Simulation summary

O vacancy with added 2 F near the interface of SiO2 on Si(001) (model 2), 0.2 Å into the amorphous SiO2 from interface 1 by DFT-r2SCAN (remark: one site in one model; shallow levels aren't counted) → stable charge q for EV ≤ EF ≤ EC of Si 0.00 e